Computed values

HSE06 predicts that a RhPd5(010) slab (Cmmm, orthorhombic) (thickness t = 11.6 Å) has a calculated energy gap of 0.00 eV.
MACE-MPA-0 (machine-learned potential) predicts that substitutional Ru on the Ti site in TiS3 (P21/m, monoclinic) (1-in-8 replacement) (remark: doubtful: it includes the strain energy of another functional's geometry) has a substitutional energy of 4.04 eV.
MACE-MPA-0 (machine-learned potential) predicts that substitutional Te on the S site (next to 1 In, 1 Mg and 2 Sc) in MgScInS4 (Imma, orthorhombic) (1-in-16 replacement) has a substitutional energy of 1.25 eV.
r2SCAN predicts that a VGe2(11-20) slab (P6222, hexagonal) (thickness t = 6.3 Å) has a surface formation energy of 1.35 J/m2.
HSE06+D3(BJ) predicts that a sheet of UNI (P4/nmm) (2 layers) has a magnetic moment of 0.67 μB per atom.
TM predicts that a neutral Al vacancy (site 4 of 5) in InAl5N5As (P3m1) (36-atom cell) has a N(E) within ~0.4 eV of E_F of 0.081 states/eV per atom.
r2SCAN predicts that AgBS2 (P21, monoclinic) has a bulk modulus B_0 of 35 GPa.
HSE12 gives the (101) surface of Sc2BiO2 (I4/mmm) (10.5 Å film) a calculated energy gap of 0.00 eV.
optPBE-vdW gives a 2D sheet of Ta2W2MoS10 an electron affinity χ of 5.75 eV.
optB88-vdW predicts that substitutional Se on the S site (site 1 of 2) in In3Ga3S2Te4 (Cm, monoclinic) (1-in-6 replacement) (remark: doubtful: it includes the strain energy of another functional's geometry) has a substitutional energy of 0.19 eV.
PBEsol predicts that substitutional S on the O site (5-fold site) in CsIO3 (Pmn21, orthorhombic) (1-in-18 replacement) (remark: doubtful: it relaxed to a cell whose proportions differ from the given one's by over 8%) has a substitutional energy of 2.17 eV.
PBEsol predicts that a Co2C(110) slab (Pnnm, orthorhombic) (thickness t = 12.2 Å) has a magnetic moment of 0.17 μB per atom.